Simulation summary

At the r2SCAN+rVV10//rev-vdW-DF2 level, CH3CH(CH2)CH3* → CH3C(CH2)CH3* + H* on Al-terminated θ-CuAl2(001) with 8.2 N/nm² preadsorbed (cell cross-section 1.46 nm^2) (remark: the same calculation in rev-vdW-DF2 missed its lab check on clean surfaces' barriers; the surface itself rearranges; the layer rearranges into a higher form than its reference, and a lower one may exist; the layer has a lower arrangement that the search missed; the search may have missed a lower arrangement of the layer; may include a further rebuilding of the surface) shows an activation barrier from the adsorbed reactant of 0.89 eV.